bare Mo(110), reaction C6H6 → C6H5* + H* (by C-H scission), 1.12 nm² cell by rev-vdW-DF2//r2SCAN+rVV10 (remark: not checked against measurements) -> reaction energy (from the separated reactants to the adsorbed products) -2.51 eV
HfO<sub>2</sub>(-111) (monoclinic, clean surface), ordered monolayer of the thiol C7H8S (R-SH → RS* + H*, R = benzyl, H* on a surface anion), coverage 2.29 molecules nm⁻², 1 per surface cell by rev-vdW-DF2 (remark: this kind of calculation missed its lab check; such changes were mostly too negative) -> change in work function on coating (the step in the vacuum level, with no band bending) -0.59 eV
dehydrated amorphous SiO<sub>2</sub> surface exposing strained silicon atoms and bearing 1.4 free OH groups per square nanometer, C atom (in C2H5S; bonded to 2 H, C and S) of reacted EtSH (split into C2H5S (on Si) and H (on O)), at a coverage of 0.69/nm² by HSE06 ΔSCF on r2SCAN+rVV10 geometries (remark: its lab check passed, but had no case like this; one small patch, and a learned potential made the glass; the surface is metastable, as it has a lower form; other products may be lower) -> core-level C 1s binding energy (from the vacuum level of the adsorbate-free surface, calibrated to one measured line) 290.89 eV
electron-impact cracking of IrHF gas to IrF⁺ + H + 2e⁻ by ωB97M-V//ωB97X-D3(BJ) (remark: not checked against measurements; a ground state's spin is unsure) -> thermochemical threshold energy at 0 K 12.19 eV
the reaction AlH2I* → AlHI* + H* on Al/Ni-terminated NiAl(110) by rev-vdW-DF2 (remark: this method puts whole depositions too far uphill) -> reaction energy (each species adsorbed separately) -0.23 eV
Te on S's site in free-standing monolayer GaS by HSE (remark: such sites, shapes and spins missed their lab check) -> net spin moment (charge -2) 0.0 μB, distance from the Te atom to its nearest neighbour, Ga (charge -2) 2.63 Å, Bader charge of the Te atom (charge -2) -0.55 e
loss of a C atom from CNH* to the Si-terminated NiSi<sub>2</sub>(111) surface, leaving NH* + C* by rev-vdW-DF2 (remark: not checked against measurements) -> reaction energy (each species adsorbed separately) 0.96 eV
N<sub>2</sub>H<sub>4</sub> on an initially clean (010) face of NiSi, orthorhombic Pnma cell, shortest axis b, coverage 0.89 per nm², reacted: split into 2 × NH2 (on Si), 1 N-N bond opened by RPBE (remark: not checked against measurements; the thin slab distorts; the surface is metastable, as it has a lower form; other products may be lower) -> reactive adsorption energy from the gas (negative if exothermic) -3.28 eV